First-principles data

Task: estimate the DFT (LDA) result for Zr2BrCl3I4 (P1) (remark: doubtful: it includes the strain energy of another functional's geometry).
Answer: formation energy referenced to the C2/c phases of ZrBr2I2 and ZrCl2I2 0.650 meV atom⁻¹